Computed values

monoclinic hafnium oxide, La_Hf–Hᵢ pair, charge +1, spin 1/2, about C1 symmetry, nucleus: Hf with 7 O at 2.03 to 2.23 Å, 3.1 Å from the atom with the most spin / DD-PBE0 on HSE06 geometries / N↑ − N↓ in the atom's Voronoi cell: -0.004 electrons